First-principles data

amorphous Si3N4 with 4.3 NH2 and 4.3 NH per nm², reaction N-H* + Ru(EtCp)2 → N-Ru(EtCp)* + EtCpH (Ru(EtCp)2 = bis(ethylcyclopentadienyl)ruthenium) at a full inhibitor layer of butanoic acid (bound by nPrCOOH + NH2* → C4H7O2* + NH3; 4.3 per nm²), less one molecule per cell,, 1.16 nm² cell
functional: rev-vdW-DF2//r2SCAN+rVV10
remark: not checked against measurements; its edge-sharing tetrahedra may be unusually reactive; one patch of a glass that a learned potential made; the slab has a lower form
energy of the adsorbed products relative to the separated reactants: 2.16 eV

*Si2H6 → *SiH3SiH2 + *H on Ru(0001) predosed with oxygen to 5.9 atoms nm⁻², 1.02 nm² cell
functional: RPBE//rev-vdW-DF2
remark: not checked against measurements; an adsorbate has partly split; it may split as it lands
ΔrE for separately adsorbed species: 0.01 eV

reaction Hf(N(CH3)2)2(NH3)* → Hf(N(CH3)2)2(NH2)* + H* on Hf/N-terminated HfN(100)
functional: r2SCAN+rVV10//rev-vdW-DF2
remark: this method puts whole depositions too far uphill; the program warned about an electronic state
ΔrE for separately adsorbed species: -1.08 eV

otherwise H-covered Si(001)-(2×1) with an in-plane strain of −1.5%, reaction Cl* + H* → HCl(g) (recombinative desorption; both atoms leave one Si atom) with both atoms from the first of two neighbouring top atoms that aren't dimerised (SiH-Cl and SiH-H), 2.29 nm² cell
functional: RPBE//r2SCAN+rVV10
remark: not checked against measurements
reaction energy ΔEr to the isolated products: 1.78 eV
E_rxn, adsorbed final state, no desorption: 1.75 eV
desorption energy of the volatile product: 0.03 eV

bare TiN(100), reaction Ru(C6H6)(chd) → Ru(chd)* + C6H6* (Ru(C6H6)(chd) = (benzene)(1,3-cyclohexadiene)ruthenium) at a full inhibitor layer of acetic acid (bound by AcOH → C2H3O2* + ½ H2; 5.6 per nm²), less one molecule per cell,, 1.78 nm² cell
functional: r2SCAN+rVV10
remark: not checked against measurements; its electronic state is in doubt
energy of the adsorbed products relative to the separated reactants: -0.88 eV

SiHBr3* → SiHBr2* + Br* on C49 TiSi2(021) (Si-terminated, a < c < b setting)
functional: optB88-vdW//rev-vdW-DF2
remark: not checked against measurements
ΔrE for separately adsorbed species: -1.31 eV

reaction Mo(PhEt)2* → Mo(cyclo[C(CHCH3)CHCHCHCHCH])(PhEt)* + H* on Mo(110), PhEt: ethylbenzene
functional: r2SCAN+rVV10//rev-vdW-DF2
remark: this method puts whole depositions too far uphill
ΔrE for separately adsorbed species: -3.86 eV

elementary step CH3NHCH* → CH3NHC* + H* on the Ni-terminated (100) surface of δ-Ni2Si (axes b < a < c)
functional: r2SCAN+rVV10//rev-vdW-DF2
remark: not checked against measurements
ΔrE for separately adsorbed species: 0.30 eV

bare copper(111), reaction SiH3(NSi2H6) → SiH3* + NSi2H6*, 0.88 nm² cell
functional: rev-vdW-DF2//r2SCAN+rVV10
remark: not checked against measurements
energy of the adsorbed products relative to the separated reactants: -0.28 eV

a-Ta2O5 (4.7 OH/nm²), reaction [C6H6N]* + MoO2Cl2 → Cl* + [C6H6N]MoO2Cl at a full inhibitor layer of aniline (bound by aniline + OH* → C6H6N* + H2O; 3.9 per nm²), less one molecule per cell,, 1.27 nm² cell
functional: HSE06-D3(BJ)//r2SCAN+rVV10
remark: not checked against measurements; in the adsorbed product the ligand only bridges to the surface; one patch of a glass that a learned potential made; the slab has a lower form
energy of the adsorbed products relative to the separated reactants: -0.61 eV

amorphous Al2O3 with 7.2 OH per nm², reaction O-H* + MoO2Cl2 → O-MoO2Cl* + HCl at a full inhibitor layer of butyltrihydroxysilane (bound by Si(nBu)(OH)3 + OH* → SiC4H11O3* + H2O; 3.6 per nm²), less one molecule per cell,, 1.11 nm² cell
functional: ωB97M-V//r2SCAN+rVV10
remark: not checked against measurements; one patch of a glass that a learned potential made; the slab has a lower form
energy of the adsorbed products relative to the separated reactants: -1.00 eV

amorphous HfO2 with 6.7 OH per nm², reaction [C4H9S]* + MoCl5 → Cl* + [C4H9S]MoCl4 at a full inhibitor layer of butanethiol (bound by BuSH + OH* → C4H9S* + H2O; 3.3 per nm²), 1.19 nm² cell
functional: optB88-vdW//r2SCAN+rVV10
remark: not checked against measurements; in the adsorbed product the ligand only bridges to the surface; one patch of a glass that a learned potential made
energy of the adsorbed products relative to the separated reactants: -1.82 eV

a-SiO2 (4.1 OH/nm²), reaction O-H* + Ru(EtCp)(NC4H4) → O-Ru(EtCp)* + pyrrole (Ru(EtCp)(NC4H4) = (ethylcyclopentadienyl)(pyrrolyl)ruthenium) at a full inhibitor layer of acetic acid (bound by AcOH + OH* → C2H3O2* + H2O; 3.4 per nm²), 1.45 nm² cell
functional: ωB97M-V//r2SCAN+rVV10
remark: not checked against measurements; one patch of a glass that a learned potential made; the separated products may be too high; the slab has a lower form
ΔEr for non-interacting reactants going to non-interacting products: 0.96 eV

the reaction N(CH3)3* → CH3N(CH2)CH3* + H* on Al/Co-terminated CoAl(110)
functional: r2SCAN+rVV10//rev-vdW-DF2
remark: not checked against measurements; the slab's lower magnetic state isn't used
ΔrE for separately adsorbed species: -0.64 eV

fluorinated β-Ga2O3(010), with 2.9 terminal F and 8.7 bridging F per nm², etch step *GaF3 + HCl(g) → *GaF3-Cl + H (on 1 O) (HCl splitting its H-Cl bond), 1.37 nm² cell
functional: HSE06-D3(BJ)//r2SCAN+rVV10
remark: not checked against measurements; other bonds change too; the product isn't quite the equation's; the surface is metastable, as it has a lower form
reaction energy from separated reactants to product: -0.95 eV

the reaction SiCH3* + H* → CH4* + Si* on Si-terminated tetragonal MoSi2(112)
functional: optB88-vdW//rev-vdW-DF2
remark: not checked against measurements; the surface itself rearranges
ΔrE for separately adsorbed species: 0.34 eV

otherwise H-covered Si(110), reaction Cl* + H* → HCl(g) (recombinative desorption) at two top atoms that surface each other across a trough (Ge-Cl and Ge-H), 1.25 nm² cell
functional: r2SCAN+rVV10
remark: not checked against measurements
reaction energy ΔEr to the isolated products: 2.40 eV

splitting of chemisorbed SiClF3 into adsorbed SiF3 and a chlorine adatom on Si-terminated WSi2(112) with the tetragonal structure
functional: rev-vdW-DF2
remark: not checked against measurements
ΔrE for separately adsorbed species: -1.28 eV

the reaction AlCpI2* → AlCpI* + I* on Al-terminated Al3Ti(110)
functional: optB88-vdW//rev-vdW-DF2
remark: this method puts whole depositions too far uphill
ΔrE for separately adsorbed species: 0.05 eV

elementary step CH2NCH* → CH2N* + CH* on the Ru/Si-terminated (110) surface of RuSi in the CsCl structure type
functional: r2SCAN+rVV10//rev-vdW-DF2
remark: not checked against measurements
ΔrE for separately adsorbed species: -0.60 eV

the reaction HCOOH* → COOH* + H* on Rh(111) precovered with 9.9 CO per nm², 1.01 nm² cell
functional: optB88-vdW//rev-vdW-DF2
remark: not checked against measurements
ΔrE for separately adsorbed species: 0.47 eV

the reaction MoCl3* → MoCl2* + Cl* on Mo/N-terminated β-Mo2N(001)
functional: rev-vdW-DF2
remark: this method puts whole depositions too far uphill
ΔrE for separately adsorbed species: -0.37 eV

Co(0001) whose terrace holds 1.2 Cl atoms per nm², etch step *CoCl2 + *Cl → CoCl3(g) (the Co is an adatom, and takes Cl from the terrace), 0.84 nm² cell
functional: rev-vdW-DF2//r2SCAN+rVV10
remark: not checked against measurements
energy of reaction to the adsorbed products, desorption energy not included: 0.34 eV

the reaction Ni(cyclo[C(CHCH3)CHCHCHCH])* → Ni* + cyclo[C(CHCH3)CHCHCHCH]* on Ni/Si-terminated NiSi(111)
functional: optB88-vdW//rev-vdW-DF2
remark: this method puts whole depositions too far uphill
ΔrE for separately adsorbed species: 0.46 eV

reaction NH2* + NH* → NH3* + N* on N-terminated ε-TaN(10-11)
functional: r2SCAN+rVV10//rev-vdW-DF2
remark: not checked against measurements
ΔrE for separately adsorbed species: 1.27 eV

the reaction BH2Cl* → BH2* + Cl* on W(110)
functional: r2SCAN+rVV10//rev-vdW-DF2
remark: not checked against measurements
ΔrE for separately adsorbed species: -0.99 eV

*PF2O → *PF2 + *O over Ir(111)
functional: optB88-vdW//rev-vdW-DF2
remark: not checked against measurements
ΔrE for separately adsorbed species: 0.51 eV

reaction Al(CH3CH(CH2)CH3)(EtCp)* → Al(EtCp)* + CH3CH(CH2)CH3* on Al/Ir-terminated IrAl(110)
functional: RPBE//rev-vdW-DF2
remark: this method puts whole depositions too far uphill
ΔrE for separately adsorbed species: -0.39 eV

H-covered 4H-SiC(000-1) with bilayer steps, apart from the reacting sites, reaction C2H5* → H* + C2H4(g) (β-hydride elimination; the group's β H atom goes to the Si atom that bore the alkyl) at two neighbouring atoms of a step's edge (Si-C2H5 and Si-H), 2.62 nm² cell
functional: rev-vdW-DF2//r2SCAN+rVV10
remark: not checked against measurements
reaction energy ΔEr to the isolated products: 1.09 eV
E_rxn, adsorbed final state, no desorption: 0.95 eV
desorption energy of the volatile product: 0.14 eV

amorphous phase of HfSiO4, reaction Hf-O + HCl → Hf-Cl + H-O of one molecule with one Hf-O bond, at one 2.16 Å bond picked as typical, with the attacked Hf bonded to 7 O, and the leaving O to 1 Si and 2 Hf at angles of 91° and 137° to the bond
functional: rev-vdW-DF2 on r2SCAN+rVV10 geometries
remark: the same calculation in r2SCAN+rVV10 missed its lab check on reaction energies; a learned potential made the glass; the search is unsure in glasses with a metal; the attacked bond doesn't fully break
overall reaction energy from the free gas molecule and guest-free glass to the product (negative if downhill): 0.54 eV

hydroxylated rutile SnO2(110), with 4.7 terminal OH and 4.7 bridging OH per nm², reaction O-H* + SiMe3(NMe2) → O-SiMe3* + HNMe2 (SiMe3(NMe2) = (dimethylamino)trimethylsilane), 1.29 nm² cell
functional: HSE06-D3(BJ)//r2SCAN+rVV10
remark: not checked against measurements; sensitive to the slab's thickness
energy of the adsorbed products relative to the separated reactants: -0.93 eV
ΔEr for non-interacting reactants going to non-interacting products: -0.39 eV
reaction energy between isolated reactants and isolated products, surface annealed: -0.89 eV
ΔE_des (gaseous product): 0.53 eV

the reaction Ni(CH3C(O)CHC(CH2)O)(acac)* → Ni(acac)* + CH3C(O)CHC(CH2)O* on Ni(111), acac: acetylacetonate
functional: r2SCAN+rVV10//rev-vdW-DF2
remark: this method puts whole depositions too far uphill; its magnetic state may differ from rev-vdW-DF2's
ΔrE for separately adsorbed species: 0.72 eV